* CuMnAl2 [#123], (110) face, 5.9 Å thick layer: DFT (PBEsol) electron work function 4.72 eV